Simulation summary

Zr2N2Te [P63/mmc], +2% biaxial strain in (0001), no Poisson relaxation by r2SCAN -> ⟨dNN⟩ 2.339 Å, minimum first-shell distance around N 2.138 Å, longest N–neighbour distance in the first coordination sphere 2.216 Å
FrCsPb2F6 [Fm-3m] by r²SCAN+rVV10 -> formation energy from the elements -2.72 eV/atom
CaAl2As2 [R-3m] by optB88-vdW -> hole effective mass (harmonic mean over directions) 0.168 mₑ
YCoGe [P4/nmm] by optPBE-vdW -> average DOS within approximately ±0.4 eV of the Fermi level 0.951 states/eV per atom
Pb5SnS2Te4 [Pm] by r2SCAN -> minimum optical phonon frequency ω_min at the Γ point (imaginary modes negative) 31.47 cm^-1
Sc2Sn2O7 [C2/m] by HSE06 -> avg. distance from Sn to its 4 NNs 1.956 Å
La2AuGe [Amm2], in the La2RhGe lattice by optB88-vdW -> average DOS within approximately ±0.2 eV of the Fermi level 0.756 states/eV per atom, avg. Fermi velocity vF 2.930 10⁵ m/s
CuAl6 [C2/m] by MACE-MPA-0 (machine-learned potential) -> formation energy from the elements -0.03 eV/atom
Pd4AuIn [C2/m] by PET-MAD-S 1.6 (machine-learned potential) -> cell volume per atom 16.1 Å³ per atom
ordered MgZn0.25Cd0.75In [P-43m] by HSE12s -> average DOS within approximately ±0.4 eV of the Fermi level 0.340 states/eV per atom, maximum phonon frequency at Γ (simulation cell) 199.0 cm^-1, mixing enthalpy with respect to F-43m MgZnIn and F-43m MgCdIn -2.468 meV per atom
Pb4HgS3Se2 [I4mm] by PBEsol -> average DOS within approximately ±0.2 eV of the Fermi level 0.093 states/eV per atom
B-tantalum pentoxide, -1.5% biaxial strain in (001), no Poisson relaxation by r2SCAN -> static dielectric constant κ 29.8; vs measured: unstrained Ta2O5 (phase not stated): static permittivity = 25 (298 K, approximate)